Calculated properties

the gas-phase addition WOCl4 + CH3OH → W(CH3O)(OH)Cl4
functional: ωB97X-D3(BJ) (ωB97X-V for some structures)
activation entropy at 298 K and 1 bar relative to the separated reactants on the singlet surface: -165.9 J/(mol K)
ZPE contribution to ΔH‡ relative to the separated reactants on the singlet surface: -5.3 kJ/mol

low-density amorphous InGaZnO4 (5.53 g/cm³), O atom (bonded to 1 In, 1 Ga and 1 Zn at 1.83 to 2.10 Å), melt-quench model no. 6, without defects
functional: HSE06 on r2SCAN geometries
remark: such values missed their lab check; a learned potential made the glass
C_Q (e²qQ/h) of ¹⁷O: 5.39 MHz

wurtzite OZn (#186), Zr on the Zn site (Zr_Zn), q = +2, n_def = 1 × 10²⁰ cm⁻³, no scattering by free carriers
functional: HSE06 (partly with r2SCAN force constants) + T-matrix and Boltzmann transport
remark: the same calculation in r2SCAN missed its lab check on dopants that give free carriers; the change in the bonds probably reaches beyond the atoms calculated
average phonon-defect scattering rate at 1.5 THz due to the mass difference only: 0.16 ns⁻¹
average phonon-defect scattering rate at 2 THz due to the mass difference only: 0.65 ns⁻¹
average phonon-defect scattering rate at 3 THz due to the mass difference only: 9.3 ns⁻¹
average phonon-defect scattering rate at 4 THz due to the mass difference only: 8.4 ns⁻¹

cubic In2O3, Mn at an interstitial site (Mn_i), in the lowest-energy configuration along its migration path
functional: PBEsol
remark: depends on the cell's size; a rival form or path lies close; the supercell may bias an open shell's anisotropy; not checked against measurements
lowest eigenvalue of the elastic dipole tensor in charge state +3, with the Fermi level at the VBM (positive for lattice expansion): 6.7 eV
intermediate principal value of the force dipole tensor (elastic dipole, positive for dilation of the crystal) in the +3 charge state, EF at the valence band top: 13.8 eV
largest principal elastic dipole component, q = +3, Fermi level referenced to and set at the VBM (positive sign for lattice dilation): 18.7 eV

ligand substitution [Zn(H2O)6]²⁺ + S2O3²⁻ ⇄ [Zn(S2O3)(H2O)5]⁰ + H2O in aqueous medium, ligand, in any protonation state: thiosulfate
functional: DLPNO-CCSD(T)/CBS//B3LYP-D4 plus ωB97M-V/SMD solvation with no outer waters
remark: the same calculation in ωB97M-V/SMD missed its lab check; the method's mean absolute error on like measurements is 9.5 log units
log10 of the stability constant at 25 °C: 11.1

reactant complex for gas-phase abstraction from In(CH3)3 by CH3 to give In(CH2)(CH3)2 and CH4, multiplicity: doublet
functional: ωB97X-D3(BJ)
scissile C–H bond distance: 1.10 Å
Mayer bond order of the reaction's scissile C–H bond: 0.95
C–H distance (bond formed in the reaction): 3.58 Å
Mayer bond order of the new C–H bond made by the reaction: 0.00

gas-phase reaction P(OMe)3 → PH(OMe)2 + HCHO
functional: CCSD(T)//PBE0-D3(BJ)
remark: not checked against measurements
ΔH(298 K) of reaction: 155.9 kJ/mol

Al(CH3)3F* + TiF3* ⟶ Al(CH3)2F* + Ti(CH3)F3* step at the Al-terminated γ-TiAl (110) slab
functional: rev-vdW-DF2
remark: this method puts whole depositions too far uphill
reaction energy at infinite separation of the adsorbed species: -1.04 eV

SiH2Cl2 adsorbed on β-Si3N4(0001) with 6.0 OH and 6.0 NH per nm², coverage 0.67 per nm², intact
functional: r2SCAN+rVV10
remark: the surface is metastable, as it has a lower form
Q_Bader(adsorbate), net: 0.02 e
vacuum level shift upon adsorption: -0.03 eV

gas-phase ion-pair formation e⁻ + nBuSH → nBu⁺ (rearranged) + SH⁻ + e⁻, parent molecule: 1-butanethiol
functional: PBE0-D3(BJ)//ωB97X-D3(BJ)
remark: not checked against measurements
reaction threshold energy from thermochemistry at 0 K: 7.93 eV

pristine Ru(0001), bis(cyclopentadienyl)dimethylhafnium adsorbed on a full inhibitor layer of pyridine (bound by pyridine → pyridine*; 2.5 per nm²), less one molecule per cell,, 1.57 nm² supercell
functional: r2SCAN+rVV10
remark: not checked against measurements
E_ads of the molecule (negative = bound): -1.62 eV

silicon vacancy defect on the (011)-oriented surface of MnP-type NiSi terminated by Si atoms, non-reconstructed surface, lowest-γ termination
functional: r2SCAN
remark: not checked against measurements
effective formation energy at 300 °C relative to the stoichiometric bulk crystal: 0.59 eV

an adlayer of atomic I on Al-terminated RuAl(100), 1.07 nm² cell
functional: rev-vdW-DF2
work function Φ at 0.9 nm⁻²: 4.23 eV
adsorbate Bader charge, averaged over the adlayer, at 0.9 adsorbates/nm²: -0.78 e
work function Φ at 1.9 nm⁻²: 4.36 eV
adsorbate Bader charge, averaged over the adlayer, at 1.9 adsorbates/nm²: -0.74 e
work function Φ at 2.8 nm⁻²: 4.62 eV
adsorbate Bader charge, averaged over the adlayer, at 2.8 adsorbates/nm²: -0.73 e

reaction Ir(Cp)* + H* → Ir* + CpH* on Ir(211)
functional: r2SCAN+rVV10//rev-vdW-DF2
remark: the same calculation in rev-vdW-DF2 missed its lab check; the saddle is mainly another motion than the bond's breaking
barrier height from the separately adsorbed reactants: 1.62 eV

molybdenum phosphide (MoP) (#187), isolated [10-10] nanowire with a diameter of 0.92 nm, made, periodic Mo13P13 cell of 26 atoms, current parallel to the wire, at 300 K
functional: PBEsol + non-self-consistent spin-orbit coupling on rescaled r2SCAN geometries
remark: not checked against measurements; functionals differ widely on its moments
G_ball (ΔEF = -0.2 eV): 3.47 G₀
G_ball (ΔEF = -0.1 eV): 2.72 G₀
G_ball (ΔEF = +0.1 eV): 3.62 G₀
G_ball (ΔEF = +0.2 eV): 4.10 G₀

gaseous MoCp2Cl, name: chlorobis(cyclopentadienyl)molybdenum
functional: binary-encounter-Bethe (BEB) theory on Hartree-Fock orbitals with an ωB97M-V threshold
remark: not checked against measurements; its ionization threshold is unsure; Hartree-Fock's electronic state may differ from DFT's
kiz (Maxwellian, Te = 2 eV): 1.6e-15 m³/s
kiz (Maxwellian, Te = 3 eV): 9.3e-15 m³/s
kiz (Maxwellian, Te = 5 eV): 4.9e-14 m³/s
kiz (Maxwellian, Te = 10 eV): 2.2e-13 m³/s

tungsten carbide (WC) (#187), Mg hopping between interstitial positions
functional: RPBE on r2SCAN geometries
remark: not checked against measurements
activation energy for migration within the (001) plane: 2.68 eV
Em (3D), upper bound: 4.45 eV
E_sol of Mg at the highest saddle point (μ_Mg = E_bulk): 11.60 eV

monoclinic HfO2, Si–Cu defect pair (Si_Hf–Cu_i), ground-state configuration in each charge state
functional: DD-r2SCAN
remark: the supercell may bias an open shell's anisotropy; not checked against measurements
strain derivative of the defect formation energy, dE_f/dε, for biaxial tension in the (001) plane, q = +2, EF at the VBM: 176 meV/%
∂E_form/∂ε for [100] uniaxial loading with free lateral relaxation, tensile strain positive, charge +2, Fermi energy at the VBM: 97 meV/%

NiAl intermetallic (#221), unsupported (110) film with a thickness of 3.04 nm, made, slab of 15 atomic layers, ordered F adlayer (8.6 atoms/nm²) on the top surface
functional: PBEsol on rescaled r2SCAN geometries
remark: not checked against measurements
fluorine adsorption energy ΔE_ads per adatom (referenced to ½ F2, negative if favorable, without zero-point correction): -3.70 eV

H2O2 on the bare (001) surface of TiSi2 in the C54 structure, molecularly adsorbed at 0.64 per nm²
functional: r2SCAN+rVV10
remark: not checked against measurements; the thin slab distorts; the surface is metastable, as it has a lower form; at best metastable, as a reacted form is lower in r2SCAN+rVV10
adsorption energy E_ads (negative = exothermic): -1.18 eV

tantalum arsenide (TaAs) (#109), unsupported (112) film with a thickness of 1.12 nm, made, Ta-terminated upper face, dissimilar lower face, 10 atomic layers, I ∥ [11-1] at 300 K
functional: PBEsol on rescaled r2SCAN geometries
remark: not checked against measurements; functionals differ widely on its moments
Sharvin conductance per unit width with EF shifted by -0.2 eV: 3.10 G₀/nm
Sharvin conductance per unit width with EF shifted by -0.1 eV: 4.07 G₀/nm
Sharvin conductance per unit width with EF shifted by +0.1 eV: 3.51 G₀/nm
Sharvin conductance per unit width with EF shifted by +0.2 eV: 2.43 G₀/nm

bare Mo(110) versus amorphous Si3N4 with 4.3 NH2 and 4.3 NH per nm², initial uptake of bis(acetylacetonato)dioxomolybdenum after the inhibitor bis(dimethylamino)dimethylsilane (100 Pa; a layer with a one-molecule gap in each cell wherever it stays), P_prec = 10 Pa
functional: transition-state theory on optB88-vdW//r2SCAN+rVV10 (no better than guessing on published processes)
remark: r2SCAN+rVV10 missed its lab check on sticking probabilities; first steps on ideal surfaces, not a film's selectivity; one patch of a glass that a learned potential made; the slab has a lower form; this approach missed its lab check on selectivity; uptake on Mo(110) may be too high; uptake on Si3N4 may be too low
log10(R_Mo(110)/R_Si3N4) for uptake at 150 °C: 0.1
log10(R_Mo(110)/R_Si3N4) for uptake at 250 °C: 0.8
log10(R_Mo(110)/R_Si3N4) for uptake at 350 °C: 1.7

the reaction Cu(dmap)* → Cu(CH3N(CH3)CH2C(CH3)O)* + H* on Al-terminated θ-CuAl2(001), dmap: 1-dimethylamino-2-propoxide
functional: r2SCAN+rVV10//rev-vdW-DF2
remark: this method puts whole depositions too far uphill
reaction energy at infinite separation of the adsorbed species: 0.69 eV

bare Cu(111), inhibitor layer of pentanenitrile (bound by BuCN → C5H8N* + ½ H2), 1.48 nm² cell, 0.7 molecules per nm²
functional: r2SCAN+rVV10
remark: this layer may not form
mean nitrogen-copper bond length to the surface: 2.03 Å
mean Q_Bader of a molecule's largest adsorbed fragment: -0.57 e
inhibitor-induced change in the dipole moment of the cell, relative to the uninhibited surface, positive if its positive end points away from the surface: 0.37 e Å